Calculated properties

* trigonal LaSc2NO2 [P-3m1, #164], (11-20) surface plane, thickness t = 8.0 Å: HSE06 calculated electronic band gap 0.00 eV
* cubic Sr2PdAg [Fm-3m, #225]: HISS calculated electronic band gap 0.00 eV